When CaFeOTe (P21/m) (using the CaFeOSe cell parameters) is calculated with PET-OMat-S+D3(BJ) (machine-learned potential), the maximum zone-centre vibrational frequency of the computational cell is 564.6 cm-1.
When Rb2V2BrCl5 (Amm2) is calculated with MACE-MPA-0 (machine-learned potential) (remark: not the ground state), the maximum zone-centre vibrational frequency of the computational cell is 255.8 cm-1 and the mixing enthalpy with respect to P63/mmc RbVBr3 and P63/mmc RbVCl3 is 1.935 meV atom⁻¹.
We ran DFT-PBEsol on gray antimony (Sb) and found that its maximum zone-centre vibrational frequency of the computational cell is 144.3 cm-1.
We ran DFT (r2SCAN) on Na2Hf3ZrN6 (Cm) and found that its maximum zone-centre vibrational frequency of the computational cell is 684.5 cm-1 and its mixing enthalpy with respect to P-3m1 NaHf2N3 and P-3m1 NaZr2N3 is 0.781 meV atom⁻¹.